DFT results

Calculations on tetragonal GaAu2Ti [P4/mmm, No. 123] with PBEsol+SOC yield a net magnetic moment of 0.21 μB/atom. Calculations on trigonal Mg5PbS6 [P3m1, No. 156] with PET-OMat-S (machine-learned potential) yield a volume of 24.9 Å³/atom.